{"formula": "Nb3Co3SnGeSi2", "sg": "Pm", "case": "+2% uniaxial strain along [100], other dimensions held", "xc": "r2SCAN meta-GGA", "remark": "doubtful: the cells may differ in a second way, such as a distortion that only some of them made, so their differences needn't come from the stated change", "shortest Co–neighbor distance in the first coordination shell [Å]": 2.232, "maximum distance from Co to its first-shell neighbors [Å]": 2.647}
{"formula": "Co2NiSn2S2", "sg": "C2/m", "xc": "GGA-PBE", "shortest Co–neighbor distance in the first coordination shell [Å]": 2.182, "maximum distance from Co to its first-shell neighbors [Å]": 2.182}